Within PW91, cubic SnZrBa2O6 [Fm-3m, #225] is found to have an energy of formation of -2.96 eV per atom.